Calculations on Li3N (space group P6/mmm) with Boltzmann transport at a constant relaxation time (r²SCAN's bands fitted to HSE06's, with spin-orbit coupling) yield a peak power factor with electrons at 600 K for 10 fs of 29.8 μW/(cm K²), a peak power factor with electrons at 600 K for 10 fs along the best axis of 36.0 μW/(cm K²), a peak power factor with holes at 600 K for 10 fs of 41.6 μW/(cm K²), a peak power factor with holes at 600 K for 10 fs along the best axis of 59.4 μW/(cm K²), a conductivity mass with 10²¹ electrons per cm³ at 600 K of 0.45 mₑ and a Seebeck coefficient with 10²¹ electrons per cm³ at 600 K from the bands alone of -64 μV/K.
With Boltzmann transport at a constant relaxation time (r²SCAN's bands fitted to HSE06's, with spin-orbit coupling), we obtain for ZnGaAlGeN4 (space group I-4) (temperature: 600, bands: hse06, doping: 21) a peak power factor with electrons at 600 K for 10 fs of 5.5 μW/(cm K²), a peak power factor with electrons at 600 K for 10 fs along the best axis of 5.5 μW/(cm K²), a ratio of the best axis's peak power factor with electrons at 600 K to the worst axis's at that doping of 1.0, a Seebeck coefficient with 10²¹ holes per cm³ at 600 K from the bands alone of 196 μV/K, a conductivity mass with 10²¹ holes per cm³ at 600 K of 1.31 mₑ and a complexity factor with 10²¹ holes per cm³ at 600 K of 6.6.
With Boltzmann transport at a constant relaxation time (r²SCAN's bands fitted to HSE06's, with spin-orbit coupling), we obtain for CsTl3Br4 (space group Pm-3m) (temperature: 600, bands: hse06, doping: 21) a peak power factor with electrons at 600 K for 10 fs of 12.3 μW/(cm K²), a peak power factor with electrons at 600 K for 10 fs along the best axis of 12.3 μW/(cm K²), a ratio of the best axis's peak power factor with electrons at 600 K to the worst axis's at that doping of 1.0, a Seebeck coefficient with 10²¹ holes per cm³ at 600 K from the bands alone of 78 μV/K, a conductivity mass with 10²¹ holes per cm³ at 600 K of 0.70 mₑ and a complexity factor with 10²¹ holes per cm³ at 600 K of 2.7.
Calculations on Cu2HgSiS4 (space group I-4) (temperature: 600, bands: hse06, doping: 21) with Boltzmann transport at a constant relaxation time (r²SCAN's bands fitted to HSE06's, with spin-orbit coupling) yield a peak power factor with electrons at 600 K for 10 fs of 5.1 μW/(cm K²), a peak power factor with electrons at 600 K for 10 fs along the best axis of 5.4 μW/(cm K²), a ratio of the best axis's peak power factor with electrons at 600 K to the worst axis's at that doping of 1.2, a Seebeck coefficient with 10²¹ holes per cm³ at 600 K from the bands alone of 200 μV/K, a conductivity mass with 10²¹ holes per cm³ at 600 K of 1.72 mₑ and a complexity factor with 10²¹ holes per cm³ at 600 K of 4.7.
With Boltzmann transport at a constant relaxation time (r²SCAN's bands fitted to HSE06's, with spin-orbit coupling), we obtain for CaCu2O2 (space group I41/amd) (temperature: 600, bands: hse06, doping: 21) a peak power factor with electrons at 600 K for 10 fs of 6.3 μW/(cm K²), a peak power factor with electrons at 600 K for 10 fs along the best axis of 7.4 μW/(cm K²), a ratio of the best axis's peak power factor with electrons at 600 K to the worst axis's at that doping of 1.8, a Seebeck coefficient with 10²¹ holes per cm³ at 600 K from the bands alone of 204 μV/K, a conductivity mass with 10²¹ holes per cm³ at 600 K of 5.42 mₑ and a complexity factor with 10²¹ holes per cm³ at 600 K of 0.9.
With Boltzmann transport at a constant relaxation time (r²SCAN's bands fitted to HSE06's, with spin-orbit coupling), we obtain for CsMgBr3 (space group Pm-3m) (temperature: 600, bands: hse06, doping: 21) a peak power factor with electrons at 600 K for 10 fs of 6.1 μW/(cm K²), a peak power factor with electrons at 600 K for 10 fs along the best axis of 6.1 μW/(cm K²), a ratio of the best axis's peak power factor with electrons at 600 K to the worst axis's at that doping of 1.0, a Seebeck coefficient with 10²¹ holes per cm³ at 600 K from the bands alone of 159 μV/K, a conductivity mass with 10²¹ holes per cm³ at 600 K of 1.80 mₑ and a complexity factor with 10²¹ holes per cm³ at 600 K of 2.5.
With Boltzmann transport at a constant relaxation time (r²SCAN's bands fitted to HSE06's, with spin-orbit coupling), we obtain for KInO2 (space group R-3m) (temperature: 600, bands: hse06, doping: 21) a peak power factor with electrons at 600 K for 10 fs of 6.6 μW/(cm K²), a peak power factor with electrons at 600 K for 10 fs along the best axis of 7.4 μW/(cm K²), a ratio of the best axis's peak power factor with electrons at 600 K to the worst axis's at that doping of 1.4, a Seebeck coefficient with 10²¹ holes per cm³ at 600 K from the bands alone of 275 μV/K, a conductivity mass with 10²¹ holes per cm³ at 600 K of 2.76 mₑ and a complexity factor with 10²¹ holes per cm³ at 600 K of 5.9.